First-principles data

r2SCAN predicts that orthorhombic Ta$_2$NiAs (Amm2) has a mean interband ε″ (800–2500 nm) of 30.